Calculated properties

1. amorphous In-Zn oxide (In:Zn = 1:5), Zn atom (bonded to 4 O; 2.87 Å from the defect) at interstitial H (charge -1; as H on metal; nearest metals In at 1.8 Å, Zn at 1.8 Å, Zn at 2.8 Å, Zn at 2.9 Å and Zn at 3.0 Å): r²SCAN (remark: not checked against measurements; a learned potential made the glass; usually not the lowest form at this charge; without the cell's charged background, about 0.2 eV higher per unit of positive charge; with the core hole its sign may differ) Zn 1s binding energy shift in the initial-state approximation, relative to the Zn mean in the pristine film -0.23 eV, defect-induced initial-state shift in the Zn 1s binding energy of the same atom 0.00 eV
2. Ga-Zn-O in the amorphous phase (Ga:Zn at. ratio 1:1), Zn atom (bonded to 4 O; 2.38 Å from the defect) at an O vacancy (charge +2; the missing O was bonded to 2 Ga and 2 Zn; nearest metals Ga at 2.2 Å, Zn at 2.4 Å, Zn at 2.5 Å, Ga at 2.6 Å and Ga at 3.2 Å): r²SCAN (remark: not checked against measurements; a learned potential made the glass; without the cell's charged background, about 0.2 eV higher per unit of positive charge; with the core hole its sign may differ) Zn 1s binding energy shift in the initial-state approximation, relative to the Zn mean in the pristine film 0.56 eV, defect-induced initial-state shift in the Zn 1s binding energy of the same atom 0.37 eV
3. Ga-Zn-O in the amorphous phase (Ga:Zn at. ratio 1:2), Zn atom (with a share of the trapped electrons; neighbours O at 1.93, 2.03 and 2.07 Å; nearest metal Zn at 2.40 Å; 1.83 Å from the defect) at an O vacancy (charge 0; the missing O was bonded to 1 Ga and 3 Zn; nearest metals Zn at 1.7 Å, Zn at 1.8 Å, Zn at 1.9 Å, Ga at 3.0 Å and Zn at 3.2 Å): r²SCAN (remark: not checked against measurements; a learned potential made the glass; includes a lasting rearrangement of the glass; with the core hole its sign may differ) Zn 1s binding energy shift in the initial-state approximation, relative to the Zn mean in the pristine film 0.58 eV, defect-induced initial-state shift in the Zn 1s binding energy of the same atom 0.34 eV
4. In-Zn-O in the amorphous phase (In:Zn at. ratio 1:3), Zn atom (bonded to 4 O; 2.72 Å from the defect) at interstitial H (charge -1; as a hydroxyl; nearest metals In at 2.5 Å, Zn at 2.5 Å, Zn at 2.6 Å, Zn at 2.6 Å and Zn at 2.7 Å): r²SCAN (remark: not checked against measurements; a learned potential made the glass; it may ionize in a larger cell; metals trap two of the electrons, and in HSE06 such forms are almost never as stable as charge +1; includes a lasting rearrangement of the glass; without the cell's charged background, about 0.2 eV higher per unit of positive charge; with the core hole its sign may differ) Zn 1s binding energy shift in the initial-state approximation, relative to the Zn mean in the pristine film -0.04 eV, defect-induced initial-state shift in the Zn 1s binding energy of the same atom 0.09 eV